Computed values

When gaseous GaMe2(OiPr) (name: isopropoxodimethylgallium) is calculated with binary-encounter-Bethe (BEB) theory on Hartree-Fock orbitals with an ωB97M-V threshold (remark: not checked against measurements), the electron-impact total ionization cross section (TICS) at 10 eV is 0.0571 Å².
We ran DFT (r2SCAN) on a N$_{i}$ center in w-aluminum nitride (net magnetization 0 μB (q = +3), 1 μB (q = +2)) (remark: one charge would lose its carrier to a band; such energies were too low in their lab check) and found that its vertical luminescence energy for conduction-band electron capture, initial defect charge +3 is 3.87 eV and its vertical photoionization energy for hole emission from charge state +3 is 1.03 eV.
When H diffusion along the coincidence interface of Ru(0001) with two sheets of graphene (matched at 13:16 surface cells, rotated by 13.9°, graphene strained by -1% and -1%) is calculated with r2SCAN+rVV10 (remark: the same calculation in r2SCAN missed its lab check; an idealized interface), the excess energy of H on a substitutional site over the most favorable H configuration there is 1.04 eV and the relative stability of the H interstitial (energy above the lowest-energy H state there) is 0.00 eV.
We ran r2SCAN+rVV10 on a free-standing (101) slab of tetragonal (P42/nmc) ZrO$_{2}$ with 6 cation layers (indexed on a 3.6 × 3.6 × 5.2 Å cell, with 2 H2O taken up on each face, doped with 1 Si for Zr per 45 Å² cell, dopants in the second cation layer) (remark: not checked against measurements) and found that its Si dopant formation energy with α-cristobalite as the source and m-ZrO$_{2}$ as the sink is 0.571 eV per Si.
When an H atom (neighbours Ga at 1.64 Å (which has 3 O), Zn at 1.74 Å (3 O); nearest O at 2.60 and 2.80 Å) at an O vacancy holding two H (charge 0; as two H on metals; the missing O was bonded to 1 Ga and 3 Zn; nearest metals Ga at 1.6 Å, Zn at 2.1 Å, Zn at 2.2 Å, Zn at 3.0 Å and Zn at 3.5 Å) in amorphous Ga-Zn oxide (Ga:Zn = 1:5) is calculated with DFT (r2SCAN) (remark: such values missed their lab check, which had only other elements; a learned potential made the glass; includes a lasting rearrangement of the glass), the quadrupolar coupling C_Q(²H) is 0.063 MHz and the quadrupole asymmetry parameter η is 0.46.
When aniline adsorbed on α-cristobalite SiO2(101) with 4.9 Si-H per nm² (adsorbed without dissociation, 0.61/nm²) is calculated with RPBE-D3//r2SCAN+rVV10 (remark: not checked against measurements), the adsorption energy, defined as E(adsorbate/surface) − E(surface) − E(free adsorbate) is -0.49 eV.
We ran r2SCAN-D4/SMD//B3LYP-D4 on the attack of H$_{2}$O$_{2}$ on the Si-N bond of the silicon nitride model cluster Si(NH$_{2}$)$_{3}$-N(SiH$_{3}$)$_{2}$ in aqueous solution, cleaving it with the O-O bond of H$_{2}$O$_{2}$ preserved (1 M etchant, 3 more waters treated explicitly, associative channel) (remark: this method missed its lab check) and found that its G(INT3, adduct) − G(separated reactants) at 25 °C is -28.5 kJ mol⁻¹ and its ΔG$_{PC}$ relative to isolated reactants (T = 25 °C) is -39.9 kJ mol⁻¹.
When the Sc-doped Σ3 (110) twist grain boundary of bcc Mo (substitutional (Mo replaced), solute loading 2.37 atoms per nm²) is calculated with LAK + Landauer transport (remark: the same calculation in r2SCAN missed its lab check on pure metals' clean boundaries; the solute hardly binds there; the solute's site lies off the boundary plane; the solute changed the boundary's structure; may not be converged), the impurity-induced excess boundary resistance (resistance × area) is 0.229 fΩ m², the area-normalized resistance is 1.02 fΩ m², the mean electron reflection probability is 53.2 % and the G/A (Landauer) is 0.5209 ×10¹⁵ S/m².